Calculations on thermal ALD of Ru on Ru(0001) using RuF5 and HCHO (doses: 10 Pa for 2 s then 100 Pa for 10 s, with 5 s purges) with a mean-field microkinetic model on RPBE//rev-vdW-DF2 (worse than guessing on published processes) (remark: this model missed its lab check; no growth of Ru, with solid C favoured; that may be false, as this functional puts deposition too far uphill) yield a net Ru gain per ALD cycle at a substrate temperature of 400 °C of -0.078 atoms/nm².